Crystal; Space group; Case; Method; d_Ca–P (4 nearest P) [Å]; Stretching force constant between calcium and each of its 4 nearest phosphorus atoms [eV/Å²]
zinc-blende InP; F-43m; Ca on In's site, charge -1; DFT (PBEsol); 2.70; 4.9